First-principles data

1. Rb2PbP4O12 in I-4, no. 82: r2SCAN shifted to the HSE06 gap+SOC no(589 nm) 1.64, c-axis refractive index at 589 nm 1.67
2. Sb2O(SO4)(TeO3) in P-1, no. 2: r2SCAN shifted to the HSE06 gap refractive index at 589 nm at 24° to the c axis 1.97, real part of the refractive index at 589 nm with the electric field 10° off the a axis 2.00, refractive index at 589 nm in a direction 36° from the b axis 2.04
3. rubidium hexafluorozirconate in Cmcm, no. 63: r2SCAN shifted to the HSE06 gap n (E ∥ a, λ = 589 nm) 1.53, RI at 589 nm (along b) 1.52, c-axis refractive index at 589 nm 1.51
4. Mn2ZrWO8 in Cmmm: r2SCAN+U shifted to the HSE06 gap n (E ∥ a, λ = 589 nm) 2.38, RI at 589 nm (along b) 2.17, c-axis refractive index at 589 nm 2.51